We ran r2SCAN meta-GGA on B on Si's site near the interface of pseudomorphic Si0.75Ge0.25 on Si(001) (2.1 Å into the Si0.75Ge0.25 from interface 1, at a site bonded to 4 Si) (remark: one site in one model; shallow levels aren't counted) and found that its stable charge across the gap of Si0.75Ge0.25 is -1 e.
When a Si dangling bond (backed by two Si and one O) with As in place of the Si near the interface of SiO2 on Si0.75Ge0.25(001) strained to Si (0.8 Å into the Si0.75Ge0.25 from interface 2) is calculated with TASK (remark: one site in one model; shallow levels aren't counted), the stable charge across the gap of Si0.75Ge0.25 is 0.00 e.